First-principles data

Compound, Space group, Case, Method, Result
Y2Co12P7, P-6, "Ta substituting for Y (15-fold site), 1 in 4", r²SCAN+rVV10, DOS near EF (about ±0.4 eV) 0.424 states/eV per atom; spin polarisation of the electronic states near the Fermi level 13.20 %; maximum site-projected spin moment 1.502 μB
Ag2GeSbS4, No. 31, "Bi substitutional on Sb (Bi_{Sb}), 1 in every 4 substituted", LDA, DOS near EF (about ±0.4 eV) 0.141 states/eV per atom